With r2SCAN+U, we obtain for V2MnAg2RaO8 [#147] (remark: the magnetic order is undecided) a largest atomic moment of 4.19 μB, a magnetisation of 0.29 T and a lead of parallel spins over the best other order of 0.0 meV per magnetic atom. Calculations on FeBi2O6 [#11] with r²SCAN yield a largest atomic moment of 1.25 μB, a magnetisation of 0.00 T and a lead of parallel spins over the best other order of -8 meV per magnetic atom.